Calculated properties

| crystal | symmetry | functional | result | experiment |
|---|---|---|---|---|
| orthorhombic Ga2SiTe5 | Cmc21 | r2SCAN+rVV10 | volumetric mass density 5.32 g/cm3; energy above the lowest-energy combination of other phases 22 meV per atom; E_coh per atom 3.18 eV/atom | - |
| Mo3Mn2C | I4/mmm | r²SCAN | volumetric mass density 8.37 g/cm3; energy above the lowest-energy combination of other phases 171 meV per atom; E_coh per atom 5.06 eV/atom; Fermi-level density of states 0.65 per eV per atom | - |
| tetragonal SrFeZnGeAs | P4/nmm | r²SCAN | volumetric mass density 5.76 g/cm3; E_coh per atom 3.42 eV/atom; Fermi-level density of states 0.204 per eV per atom | - |
| antifluorite sodium selenide | - | SCAN | volumetric mass density 2.72 g/cm3 | density = 2.625 g/cm³ (C1) |
| PdSnGe | P3m1 | r²SCAN | volumetric mass density 7.74 g/cm3; energy above the lowest-energy combination of other phases 73 meV per atom; E_coh per atom 4.01 eV/atom; Fermi-level density of states 0.33 per eV per atom | - |
| rhombohedral Mg2HgCdTe4 | R3m | r2SCAN+rVV10 | volumetric mass density 5.32 g/cm3; energy above the lowest-energy combination of other phases 5 meV per atom; E_coh per atom 2.64 eV/atom | - |
| Cu3GeO5 | P-1 | r²SCAN | volumetric mass density 6.20 g/cm3; energy above the lowest-energy combination of other phases 41 meV per atom; E_coh per atom 4.39 eV/atom | - |
| monoclinic Ca2ZrO3 | Pm | r²SCAN | volumetric mass density 4.28 g/cm3; energy above the lowest-energy combination of other phases 43 meV per atom; E_coh per atom 6.14 eV/atom; Fermi-level density of states 0.06 per eV per atom | - |
| monoclinic SrAu4S3 | C2/m | r²SCAN | volumetric mass density 8.02 g/cm3; energy above the lowest-energy combination of other phases 35 meV per atom; E_coh per atom 3.71 eV/atom | - |
| Co2Zn3 | I4/mmm | optB86b-vdW | volumetric mass density 8.65 g/cm3; energy above the lowest-energy combination of other phases 89 meV per atom; Fermi-level density of states 0.92 per eV per atom | - |
| trigonal Zn3Bi | P3 | r2SCAN+rVV10 | volumetric mass density 7.93 g/cm3; energy above the lowest-energy combination of other phases 78 meV per atom; E_coh per atom 1.82 eV/atom; Fermi-level density of states 0.26 per eV per atom | - |
| tetragonal In2GeTe4 | I-4 | r2SCAN+rVV10 | volumetric mass density 5.33 g/cm3; energy above the lowest-energy combination of other phases 111 meV per atom; E_coh per atom 2.98 eV/atom | - |